Simulation summary

[r2SCAN on HSE06 geometries] beta-silicon nitride, Si_N–Ge_Si center, charge +2, spin 1/2, on the N site with 3 Si at a mean 1.74 Å, about Cs symmetry, nucleus: N with 3 Si at 1.72 to 1.79 Å, 2.5 Å from the atom with the most spin, mean of 2 alike (remark: in a test radical the isotropic part was over 25% off the all-electron value): isotropic hyperfine parameter A_iso of ¹⁴N = 11.5 MHz, dipolar hyperfine coupling T of ¹⁴N (A∥ = A_iso + 2T) = 2.00 MHz
[HSE06 hybrid DFT] Si2N2O (disilicon dinitride oxide) [Cmc21, No. 36], Cr_Si center, charge -2, spin 2, about C1 symmetry, nucleus: N with 2 Si at 1.65 Å and 1 Cr at 2.02 Å, 2.02 Å from the atom with the most spin: isotropic hyperfine parameter A_iso of ¹⁴N = -3.01 MHz, dipolar hyperfine coupling T of ¹⁴N (A∥ = A_iso + 2T) = 0.24 MHz, ¹⁴N quadrupole coupling constant e²qQ/h = -1.39 MHz, quadrupolar asymmetry parameter ηQ = 0.77, net unpaired spin inside the atomic Voronoi polyhedron = 0.044 electrons, s contribution to the site's PAW-sphere spin magnetisation = -0.004 electrons
[HSE06 hybrid DFT] wurtzite gallium nitride [P63mc, No. 186], Ga_i–B_Ga center, charge 0, spin 1/2, about Cs symmetry, nucleus: N with 4 Ga at 1.92 to 1.96 Å, 3.92 Å from the atom with the most spin, mean of 2 alike: isotropic hyperfine parameter A_iso of ¹⁴N = 10.5 MHz, dipolar hyperfine coupling T of ¹⁴N (A∥ = A_iso + 2T) = 1.77 MHz, ¹⁴N quadrupole coupling constant e²qQ/h = -0.56 MHz, quadrupolar asymmetry parameter ηQ = 0.46, net unpaired spin inside the atomic Voronoi polyhedron = 0.034 electrons, s contribution to the site's PAW-sphere spin magnetisation = 0.004 electrons
[PBEsol on HSE06 geometries] wurtzite aluminum nitride [P63mc, No. 186], Y_Al–B_Al center, charge -1, spin 1/2, about Cs symmetry, nucleus: N with 4 Al at 1.85 to 1.89 Å, 2.98 Å from the atom with the most spin: isotropic hyperfine parameter A_iso of ¹⁴N = 20.6 MHz, dipolar hyperfine coupling T of ¹⁴N (A∥ = A_iso + 2T) = 1.68 MHz, ¹⁴N quadrupole coupling constant e²qQ/h = -0.21 MHz, net unpaired spin inside the atomic Voronoi polyhedron = 0.045 electrons
[HSE06 hybrid DFT] hexagonal lanthanum oxide [P-3m1, No. 164], N_O–N_O center, charge +2, spin 1, on the O site with 6 La at a mean 2.73 Å and the O site with 4 La at a mean 2.39 Å, about Cs symmetry, nucleus: N with 1 N at 1.26 Å and 6 La at 2.69 to 3.08 Å, part of the defect and with the most spin: isotropic hyperfine parameter A_iso of ¹⁴N = 8.32 MHz, dipolar hyperfine coupling T of ¹⁴N (A∥ = A_iso + 2T) = -10.7 MHz, ¹⁴N quadrupole coupling constant e²qQ/h = 0.19 MHz, quadrupolar asymmetry parameter ηQ = 0.18, net unpaired spin inside the atomic Voronoi polyhedron = 0.845 electrons, s contribution to the site's PAW-sphere spin magnetisation = 0.015 electrons
[HSE06 hybrid DFT] h-boron nitride [P63/mmc, No. 194], C_N–C_N center, at the measured lattice, charge -1, spin 1/2, about C2v symmetry, nucleus: N with 3 B at 1.43 to 1.46 Å, 2.54 Å from the atom with the most spin, mean of 2 alike: isotropic hyperfine parameter A_iso of ¹⁴N = 0.20 MHz, dipolar hyperfine coupling T of ¹⁴N (A∥ = A_iso + 2T) = 0.84 MHz, ¹⁴N quadrupole coupling constant e²qQ/h = -0.50 MHz, quadrupolar asymmetry parameter ηQ = 0.12, net unpaired spin inside the atomic Voronoi polyhedron = 0.016 electrons, local p-channel spin population (PAW-sphere projection) = 0.011 electrons
[DD-PBE0 on HSE06 geometries] ZrSiO4 [I41/amd], N on O's site next to P on Si's site, charge -1, spin 1/2, about C1 symmetry, nucleus: N with 1 P at 1.56 Å and 2 Zr at 2.11 to 2.21 Å, part of the defect, 4.37 Å from the atom with the most spin (remark: this charge is never the stable one): isotropic hyperfine parameter A_iso of ¹⁴N = 0.56 MHz, dipolar hyperfine coupling T of ¹⁴N (A∥ = A_iso + 2T) = 0.07 MHz, ¹⁴N quadrupole coupling constant e²qQ/h = 1.47 MHz, net unpaired spin inside the atomic Voronoi polyhedron = 0.001 electrons
[DD-PBE0 on HSE06 geometries] α-quartz germanium dioxide [P3121, No. 152], N_O–N_O center, charge +1, spin 1/2, about C1 symmetry, nucleus: N with 1 N at 1.35 Å and 2 Ge at 1.92 to 1.96 Å, part of the defect, 1.35 Å from the atom with the most spin: isotropic hyperfine parameter A_iso of ¹⁴N = 29.1 MHz, dipolar hyperfine coupling T of ¹⁴N (A∥ = A_iso + 2T) = 24.3 MHz, ¹⁴N quadrupole coupling constant e²qQ/h = 3.38 MHz, net unpaired spin inside the atomic Voronoi polyhedron = 0.455 electrons
[HSE06 hybrid DFT] monoclinic zirconia [P21/c, No. 14], N_O–Al_Zr center, charge -1, spin 1/2, on the O site with 3 Zr at a mean 2.09 Å, about C1 symmetry, nucleus: N with 1 Al at 2.00 Å and 2 Zr at 2.20 to 2.22 Å, part of the defect and with the most spin (remark: this charge is never the stable one): isotropic hyperfine parameter A_iso of ¹⁴N = 19.8 MHz, dipolar hyperfine coupling T of ¹⁴N (A∥ = A_iso + 2T) = 37.3 MHz, ¹⁴N quadrupole coupling constant e²qQ/h = 6.10 MHz, quadrupolar asymmetry parameter ηQ = 0.25, net unpaired spin inside the atomic Voronoi polyhedron = 0.884 electrons, s contribution to the site's PAW-sphere spin magnetisation = 0.018 electrons